Formula	Theory	Radiative B coefficient [10⁻¹⁰ cm³/s]
GaSb strained by +1.6%	golden rule on k·p from HSE with spin-orbit coupling, exact exchange interpolated by composition	2.38